Calculated properties

Crystal & Symmetry & Case & Theory & Result \\
\hline
CuInAsCl & I212121 & +1.2% biaxial strain in the (001) plane & GGA-PBEsol & first-shell Cu bond distance (max.) 2.437 angstrom; ε_zz (z normal to the (001) plane) -1.836 % \\
AgCuAl & Imm2 & +3% strain applied along the [001] axis & GGA-PBE & first-shell Cu bond distance (max.) 3.291 angstrom; average transverse strain -1.215 % \\
Ir2PtCuAl4 & Pm & +1% uniaxial strain along [100] & GGA-PBE & first-shell Cu bond distance (max.) 2.900 angstrom; average transverse strain -0.377 % \\
Cu4Al3 & C2/m & (001) in-plane biaxial strain of -2% & r2SCAN meta-GGA & first-shell Cu bond distance (max.) 2.684 angstrom; ε_zz (z normal to the (001) plane) 2.305 % \\
CuP2 & P21/c & -0.5% biaxial strain in the (010) plane & GGA-PBE & first-shell Cu bond distance (max.) 2.477 angstrom \\
RuCuAl2 & Amm2 & (001) in-plane biaxial strain of -1% & GGA-PBEsol & first-shell Cu bond distance (max.) 3.044 angstrom; ε_zz (z normal to the (001) plane) 1.257 % \\
CuCrO2 & C2/m & under 20 GPa & GGA-PBEsol & first-shell Cu bond distance (max.) 1.804 angstrom; relative volume change -11.37 % \\
Mn2Cu3 & C2/m & (001) in-plane biaxial strain of +2% & GGA-PBEsol & first-shell Cu bond distance (max.) 2.707 angstrom; ε_zz (z normal to the (001) plane) -2.319 % \\
Co2Ni3CuAl6 & Cm & -1.5% strain applied along the [001] axis & GGA-PBE & first-shell Cu bond distance (max.) 2.942 angstrom; average transverse strain 0.438 % \\
AgCu2Al3 & Fmm2 & -0.8% biaxial strain in the (001) plane & r2SCAN meta-GGA & first-shell Cu bond distance (max.) 2.717 angstrom; ε_zz (z normal to the (001) plane) 0.864 % \\
Ag3Cu3Sn2 & Pm & (001) in-plane biaxial strain of +2.4% & r2SCAN meta-GGA & first-shell Cu bond distance (max.) 3.218 angstrom; ε_zz (z normal to the (001) plane) -4.172 % \\
Ni3AgCu2Sn2 & Pmm2 & - & GGA-PBE & first-shell Cu bond distance (max.) 3.084 angstrom \\